clean W(110), reaction Ta(NtBu)(NMe2)3 → C10H26N4Ta* + H* (by C-H scission; Ta(NtBu)(NMe2)3 = (tert-butylimido)tris(dimethylamido)tantalum) at a full inhibitor layer of butanethiol (bound by BuSH → C4H9S* + ½ H2; 6.1 per nm²), less one molecule per cell,, 1.48 nm² cell
functional: optB88-vdW//r2SCAN+rVV10
remark: not checked against measurements; from a constrained structure, not a true saddle; the reference layer relaxed to a lower form
transition-state energy (relative to the separated reactants): 2.23 eV
activation barrier (from the adsorbed state): 3.20 eV
shift of the transition-state energy by the inhibitor (inhibited less uninhibited surface, each at its best site): 5.49 eV

amorphous SiO2 with 4.1 OH per nm², reaction O-H* + RuCpEt(CO)2 → O-RuEt(CO)2* + CpH (RuCpEt(CO)2 = dicarbonyl(cyclopentadienyl)(ethyl)ruthenium) at a full inhibitor layer of acetic acid (bound by AcOH + OH* → C2H3O2* + H2O; 3.4 per nm²), 1.45 nm² cell
functional: HSE06-D3(BJ)//r2SCAN+rVV10
remark: not checked against measurements; one patch of a glass that a learned potential made; the slab has a lower form
transition-state energy (relative to the separated reactants): 1.94 eV
activation barrier (from the adsorbed state): 2.70 eV
shift of the transition-state energy by the inhibitor (inhibited less uninhibited surface, each at its best site): 1.47 eV
reaction energy (from the separated reactants to the adsorbed products): 0.96 eV
reaction energy (from the separated reactants to the separated products): 1.00 eV

a-HfO2 (6.7 OH/nm²), reaction O-H* + Hf(NMe2)4 → O-Hf(NMe2)3* + HNMe2 (Hf(NMe2)4 = tetrakis(dimethylamido)hafnium) at a full inhibitor layer of 1,2-ethanedithiol (bound by ethanedithiol + OH* → C2H5S2* + H2O; 3.3 per nm²), less one molecule per cell,, 1.19 nm² cell
functional: HSE06-D3(BJ)//r2SCAN+rVV10
remark: not checked against measurements; from a constrained structure, not a true saddle; one patch of a glass that a learned potential made
transition-state energy (relative to the separated reactants): -1.59 eV
shift of the transition-state energy by the inhibitor (inhibited less uninhibited surface, each at its best site): 0.46 eV

bare Ru(0001), reaction HfCl4 → HfCl3* + Cl* at a full inhibitor layer of CF3C2H4SH (bound by CF3C2H4SH → C3H4SF3* + ½ H2; 5.7 per nm²), 1.57 nm² cell
functional: r2SCAN+rVV10
remark: not checked against measurements; an inhibitor lifts off the surface, over an unknown barrier; includes a rearrangement of the surface; the inhibitors move aside, over an unknown barrier; the top may be a constrained point on the way into the layer
transition-state energy (relative to the separated reactants): 2.71 eV
shift of the transition-state energy by the inhibitor (inhibited less uninhibited surface, each at its best site): 5.53 eV

bare TiN(100) slab, reaction [CH3S]* + Mo(CO)6 → [CH3S]Mo(CO)5* + CO at a full inhibitor layer of methanethiol (bound by MeSH → CH3S* + ½ H2; 6.2 per nm²), 1.78 nm² cell
functional: optB88-vdW//r2SCAN+rVV10
remark: not checked against measurements; from a constrained structure, not a true saddle
transition-state energy (relative to the separated reactants): 1.11 eV
activation barrier (from the adsorbed state): 1.62 eV